Computed values

Task: estimate the RPBE//rev-vdW-DF2 result for the reaction Al(N(CH3)2)2(CH3)* → Al(N(CH3)2)2* + CH3* on Al-terminated Al3Ta(110) (remark: this method puts whole depositions too far uphill).
Answer: reaction energy at infinite separation of the adsorbed species 0.38 eV

Task: estimate the RPBE//rev-vdW-DF2 result for the reaction CH2CH* → CH2C* + H* on Ni(111) (remark: not checked against measurements).
Answer: reaction energy at infinite separation of the adsorbed species -0.30 eV

Task: estimate the RPBE//r2SCAN+rVV10 result for the reaction AlMe3 → C3H8Al* + H* (by C-H scission; AlMe3 = trimethylaluminium) on bare W(110) (1.13 nm² cell) (remark: not checked against measurements).
Answer: energy of the adsorbed products relative to the separated reactants -0.91 eV

Q: What does RPBE//rev-vdW-DF2 give for Al₃Sc(111), Al/Sc-terminated: CN* → C* + N* (remark: not checked against measurements; the surface itself rearranges; an adsorbed atom has sunk below the surface)?
A: The reaction energy at infinite separation of the adsorbed species is -0.79 eV.

Task: estimate the RPBE//rev-vdW-DF2 result for MoOI₂* → MoOI* + I* on Mo(321) (remark: this method puts whole depositions too far uphill; a bond is so stretched that an adsorbate may be little more than its pieces).
Answer: reaction energy at infinite separation of the adsorbed species -0.40 eV

Task: estimate the optB88-vdW//rev-vdW-DF2 result for CH₂CH* → CH₂C* + H* on the Si-terminated TaSi₂(101̄2) surface (remark: not checked against measurements).
Answer: reaction energy at infinite separation of the adsorbed species -0.13 eV

Q: What does RPBE//rev-vdW-DF2 give for CH₃CH₂CH₂* → CH₃CHCH₂* + H* on Al/Ir-terminated IrAl(110) (remark: not checked against measurements)?
A: The reaction energy at infinite separation of the adsorbed species is -0.49 eV.

Q: What does RPBE//rev-vdW-DF2 give for the dissociation of CCN* into CN* and C* on Si-terminated RhSi(011) (MnP structure, lattice parameters b < a < c) (remark: not checked against measurements)?
A: The reaction energy at infinite separation of the adsorbed species is 0.30 eV.